r²SCAN+rVV10 run on PbGeF6 (R-3m) finished: net spin moment = 0.00 μB/atom
r²SCAN+rVV10 run on SrLiP (No. 194) finished: net spin moment = 0.00 μB/atom
DFT (PBE) run on LaK₂O₂ (No. 164) finished: net spin moment = 0.00 μB/atom
r2SCAN meta-GGA run on yttrium oxytelluride (No. 139) finished: net spin moment = 0.00 μB/atom
r2SCAN meta-GGA run on WLiRbO₄ (No. 82) finished: net spin moment = 0.00 μB/atom
r2SCAN meta-GGA run on Pt4Be3 (Im-3m) finished: net spin moment = 0.00 μB/atom
r2SCAN meta-GGA run on Li₂NaSb (No. 44) finished: net spin moment = 0.00 μB/atom
HSE06+D3 run on Ba₄SbTe₂F₇ (No. 160) finished: net spin moment = 0.00 μB/atom
r2SCAN meta-GGA run on NiYSi (No. 194) finished: net spin moment = 0.00 μB/atom
DFT (PBE) run on ZrSb (No. 225) finished: net spin moment = 0.00 μB/atom
DFT (PBEsol) run on BeLi₂Ge (No. 160) finished: net spin moment = 0.00 μB/atom
r2SCAN meta-GGA run on ullmannite-type PdSbTe finished: net spin moment = 0.00 μB/atom
r2SCAN meta-GGA run on TcLaSrH₆ (No. 156) finished: net spin moment = 0.00 μB/atom
r2SCAN meta-GGA run on NiNaH₂ (No. 123) finished: net spin moment = 0.00 μB/atom
r²SCAN+rVV10 run on rutile SnO2 (P42/mnm) finished: net spin moment = 0.00 μB/atom
HSE06 hybrid DFT run on Li2GaBO4 (I-4) finished: net spin moment = 0.00 μB/atom
r2SCAN meta-GGA run on AlMnLa₃S₇ (No. 173) finished: net spin moment = 0.00 μB/atom
r²SCAN+rVV10 run on NaLaRhH6 (P42/mmc) finished: net spin moment = 0.00 μB/atom
r²SCAN+rVV10 run on NaBeP (P63/mmc) finished: net spin moment = 0.00 μB/atom
r2SCAN meta-GGA run on Ga₂Mg₂O₅ (No. 4) finished: net spin moment = 0.00 μB/atom
r²SCAN+rVV10 run on ZrSF (No. 59) finished: net spin moment = 0.00 μB/atom
r²SCAN+rVV10 run on sodium bismuth sulfide (No. 227) finished: net spin moment = 0.00 μB/atom
r2SCAN meta-GGA run on TaLi₇O₆ (No. 146) finished: net spin moment = 0.00 μB/atom
DFT (PBEsol) run on NbBC (No. 63) finished: net spin moment = 0.00 μB/atom
r²SCAN+rVV10 run on Ba₃PI₃ (No. 221) finished: net spin moment = 0.00 μB/atom
r²SCAN+rVV10 run on ZnMgK₂P₂ (No. 72) finished: net spin moment = 0.00 μB/atom
DFT (PBEsol) run on Rh₂S (No. 225) finished: net spin moment = 0.00 μB/atom
r²SCAN+rVV10 run on Cs2NaErCl6 (Fm-3m) (remark: 4f moments left out) finished: net spin moment = 0.00 μB/atom
r2SCAN meta-GGA run on Ir₃Pa₂Y₃ (No. 193) finished: net spin moment = 0.00 μB/atom
r2SCAN meta-GGA run on SnHg₃F₆ (No. 205) finished: net spin moment = 0.00 μB/atom
r²SCAN+rVV10 run on AlNaTe₂ (No. 43) finished: net spin moment = 0.00 μB/atom
r²SCAN+rVV10 run on In2S3 (I41/amd) finished: net spin moment = 0.00 μB/atom